Computed values

## Mo₂W₂Si₇Ge (space group I4mm)
HSE06 results
E_form: -0.4 eV/atom

## Ag₃Pd₂ (space group C2/m)
HSE06 results
E_form: -0.1 eV/atom

## CuRu₂Mo₃ (space group P4/mmm)
PET-MAD-S 1.6 (machine-learned potential) results
E_form: 0.2 eV/atom

## Al₂TeSe₄ (space group I4/m)
r2SCAN results
E_form: -0.7 eV/atom

## ordered Sr₀.₇₅Ca₀.₂₅O (space group Pm-3m)
RPA@r2SCAN results
E_form: -3.1 eV/atom

## SnCuBa (space group P6₃/mmc)
MS-PBEl results
remark: doubtful: it includes the strain energy of another functional's geometry
E_form: -0.4 eV/atom

## AlRbPH (space group P6₃mc)
PET-OMAD-S+D3(BJ) (machine-learned potential) results
E_form: -0.5 eV/atom

## PbSn₃Cl₄I₄ (space group P1)
rVV10 results
remark: doubtful: it relaxed to a cell whose proportions differ from the given one's by over 8%
E_form: -1.1 eV/atom

## BaMgAuAg (space group R3m)
HSE06 results
E_form: -0.5 eV/atom

## ZrSrSb (space group I4/mmm)
MACE-MPA-0 (machine-learned potential) results
E_form: -0.7 eV/atom

## Mo₂WTaC₄ (space group P3m1)
r2SCAN results
E_form: -0.2 eV/atom

## Li4CuSi (space group P4/mmm)
PET-OMat-S (machine-learned potential) results
E_form: 0.1 eV/atom

## MnCd₂S₃ (space group P6₃mc)
r2SCAN+rVV10 results
remark: not the ground state
E_form: -0.9 eV/atom

## TiOs2Si (space group Fm-3m)
RPA@r2SCAN results
E_form: -0.6 eV/atom

## SnCd₂SeS₃ (space group Cm)
r2SCAN results
E_form: -0.6 eV/atom

## RhLiSe₂ (space group P-3m1)
LDA results
remark: doubtful: it includes the strain energy of another functional's geometry
E_form: -0.8 eV/atom